When the reaction O-H* + MoF6 → O-MoF5* + HF at a full inhibitor layer of trimethoxy(propyl)silane (bound by Si(nPr)(OMe)3 + H* → SiC5H13O2* + CH4O; 2.8 per nm²) on amorphous SiO2 film surface with an areal OH density of 4.1/nm² (1.45 nm² supercell) is calculated with optB88-vdW//r2SCAN+rVV10 (remark: not checked against measurements; one patch of a glass that a learned potential made; the slab has a lower form), the apparent activation energy relative to the separated reactants is 1.96 eV, the activation energy from the adsorbed state is 2.34 eV, the ΔE_r for forming the adsorbed products from the non-interacting reactants is 1.74 eV and the ΔE_r for non-interacting reactants going to non-interacting products is 1.25 eV.